Computed values

The etch reaction AgCl(s) + CF3COOH(g) → Ag(CF3COO)(g) + HCl(g) of AgCl bulk phase (space group Fm-3m) was studied in r2SCAN+rVV10, where its overall reaction energy per atom removed equals 2.94 eV.
The etch reaction MgF2(s) + 2 HBr(g) → MgBr2(g) + 2 HF(g) of MgF2 bulk phase (space group P42/mnm) was studied in rev-vdW-DF2//r2SCAN+rVV10 (remark: only r2SCAN+rVV10 has a lab check's verdict), where its overall reaction energy per atom removed equals 3.39 eV.